DFT results

Ca₃SeO₆ in No. 148 by r2SCAN+rVV10 → average volume per atom 12.0 A^3/atom
ordered Sc₀.₂₅Ga₀.₅Al₀.₂₅N in No. 111 by mBJ → orientationally averaged effective hole mass (harmonic average) 1.671 m₀
CuAgZr in No. 107 by BEEF-vdW → E_form -0.03 eV/atom
InAgAu₂Pd in No. 156, in the unit cell of CoAu₂AgIn by GGA-PBEsol (remark: without LO-TO splitting) → highest-frequency Γ mode without LO–TO splitting 199 1/cm
Fe₃Co₂ in No. 12, -2.4% equibiaxial strain in (001) by N12 → mean density of states in a window of roughly ±0.2 eV centred on EF 0.922 states/eV per atom, spin polarisation of the electronic states near the Fermi level -52.58 %, largest atomic spin magnetic moment 2.469 Bohr magnetons, strain energy 17.03 meV/atom, average in-plane stress (tensile positive) -10.37 GPa
ordered SrPdAuSi₁.₅Ge₀.₅ in No. 5 by r2SCAN+SOC → average volume per atom 19.4 A^3/atom
Sc2AsSe in P4/mmm by RPA@r2SCAN → E_form -1.66 eV/atom
AlKCs₂F₆ in No. 225, in the unit cell of Cs₂KSbF₆ by r²SCAN → calculated band gap 6.54 eV
ordered Ba₀.₇₅Ca₀.₂₅ in No. 65 by r²SCAN → mean density of states in a window of roughly ±0.2 eV centred on EF 1.238 states/eV per atom, isotropically averaged Drude plasma energy 2.250 eV, ρ × λ (directional average) 34.73 10⁻¹⁶ Ω m²
SnTaNbSO5 in Cm by SevenNet-0 (machine-learned potential) → E_form -2.10 eV/atom
CdNaP in No. 187 by LDA → average volume per atom 22.5 A^3/atom
CoRhMnSi in No. 216 by GGA-PBEsol → net spin moment 1.25 μB per atom
MnTlF₆ in No. 148 by PBEsol+SOC → net spin moment 0.50 μB per atom
Al₂CuAgSe₄ in No. 121 by BEEF-vdW → calculated lowest direct bandgap 0.623 eV
InY₂La in No. 25 by GGA-PBEsol → bulk modulus K 44 GPa
ordered Cd₀.₂₅Hg₀.₇₅Se₀.₇₅Te₀.₂₅ in No. 160 by vdW-DF3-opt1 → E_form -0.21 eV/atom
ordered Al₀.₅In₁.₅GeS in No. 5 by MACE-MPA-0 (machine-learned potential) → lowest zone-center optical phonon frequency (negative if imaginary) 47.49 1/cm
Ga₂AgCaSi in No. 44 by r²SCAN → average volume per atom 19.3 A^3/atom
PbAl2ZrO6 in P-3m1 by TM → CBM effective mass 1.55 m₀
BaHSI in No. 186 by WC (remark: without LO-TO splitting) → highest-frequency Γ mode without LO–TO splitting 2551 1/cm
ordered Ba₀.₅Sr₀.₅PtNi in No. 44 by HSE → mean density of states in a window of roughly ±0.4 eV centred on EF 0.375 states/eV per atom, maximum phonon frequency at Γ (simulation cell) 178.8 1/cm, ΔE_mix vs. Imma SrPtNi and Imma BaPtNi 14.46 meV/atom
RbGaSbH in P3m1 by WC → calculated lowest direct bandgap 0.668 eV
Ca3CdO4 in Pmmm, -0.5% biaxial strain in the (001) plane by r2SCAN+D3(BJ)-ATM → low-frequency dielectric constant 14.1
Rb₃TeO₃F₃ in No. 146 by GGA-PBEsol → C33 35.33 GPa, C44 17.81 GPa, VRH Poisson's ratio 0.315, polycrystalline longitudinal sound velocity 3.424 km s⁻¹, polycrystalline transverse sound velocity 1.778 km s⁻¹, elastic Debye temperature θD 222.0 K
D022 Pd₃Ta in No. 139, under uniaxial strain of +3.6% in the [100] direction by r²SCAN → length of lattice vector c 7.957 angstrom, crystal density 13.55 g/cm³, mean distance to the closest neighbouring atom 2.750 angstrom, shortest bond length from Ta to its first coordination sphere 2.742 angstrom, first-shell Ta bond distance (max.) 2.848 angstrom, strain averaged over the two transverse directions -1.285 %; vs experiment: unstrained Pd3Ta (D022, I4/mmm): a = 3.88, c = 7.978 Å
MoSc₃ in No. 71 by r²SCAN → lowest zone-center optical phonon frequency (negative if imaginary) -65.49 1/cm
CuNi₂Ta in No. 47 by EAM (force field) (remark: doubtful: it relaxed to a cell whose proportions differ from the given one's by over 8%) → bulk modulus K 158 GPa
ordered AlP₀.₂₅As₀.₅Sb₀.₂₅ in No. 160 by PET-OMAD-S (machine-learned potential) → average volume per atom 23.6 A^3/atom
TiNiCuAl in F-43m by PET-OMAD-S (machine-learned potential) → average volume per atom 12.8 A^3/atom
WHfSe₂Te₂ in No. 156 by LDA+SOC → mean density of states in a window of roughly ±0.2 eV centred on EF 0.344 states/eV per atom
Al₇P₃As₃Sb in No. 160 by HISS+SOC → calculated lowest direct bandgap 1.566 eV
Ta2Nb4C3 in P-3m1 by GGA-PBEsol → mean density of states in a window of roughly ±0.2 eV centred on EF 0.324 states/eV per atom, isotropic shear modulus μ (Hill approximation) 101.3 GPa, E_VRH 267.2 GPa, C11 448.9 GPa, C12 155.3 GPa, C13 133.8 GPa